formula  case  method  remark  infrared intensity per cell for polarization perpendicular to the surface [km/mol]
alpha-cristobalite SiO2 (101) surface carrying 4.9 × 10¹⁴ single silanols/cm²  band of the rock of CH3 bonded to N (mixed with the antisymmetric N-C stretch of CH3 bonded to N; the 4th highest in wavenumber of 4 such; 4 modes per cell) at the reacting site after the step O-H* + SiMe2(NMe2)2 → O-SiMe(NMe2)2* + CH4, cell area 1.6 nm²  DFT (PBEsol)  not checked against measurements; the product may have lower forms  7.8